At the r2SCAN+rVV10 with HSE06 band edges level, a titanium dopant on a germanium site in orthorhombic GeSe (under the most favourable growth conditions for the dopant, Δμ_Ti = -3.03 eV and Δμ_Ge = 0 eV relative to the elemental phases) (remark: the defect may not keep this charge in a larger cell; not checked against measurements) shows an energy of formation for net charge -3 with the electron chemical potential at the VBM of 6.34 eV.
At the r2SCAN with HSE06 band edges level, a phosphorus dopant on a carbon site in Si2CN4 (space group Aea2) (Δμ_P = -1.09 eV, Δμ_C = 0 eV, relative to the elemental phases) (remark: the host itself is unstable; the chemical potentials are unsure; not converged with the cell's size; not checked against measurements) shows an energy of formation for net charge +1 with the electron chemical potential at the VBM of 1.17 eV and an energy of formation for net charge -1 with the electron chemical potential at the VBM of 4.63 eV.
According to r2SCAN with HSE06 band edges, a lead dopant on a gallium site in zinc indium gallium oxide ZnInGaO4 (space group R3m) (under the most favourable growth conditions for the dopant, Δμ_Pb = -1.39 eV and Δμ_Ga = -3.76 eV relative to the elemental phases) (remark: not checked against measurements) has an energy of formation for net charge +1 with the electron chemical potential at the VBM of -0.63 eV, an energy of formation for net charge -1 with the electron chemical potential at the VBM of 4.51 eV and a defect formation energy with EF halfway between the VBM and CBM of 0.89 eV.
According to r2SCAN with HSE06 band edges + a hydrogenic model with r2SCAN's band mass, sodium at an interstitial site in zinc selenide ZnSe (at the chemical-potential limit giving the lowest formation energy, Δμ(Na) = -1.11 eV (elemental reference)) (remark: a lower state may be missing; not checked against measurements) has an energy of formation for net charge 0 with the electron chemical potential at the VBM of 2.09 eV.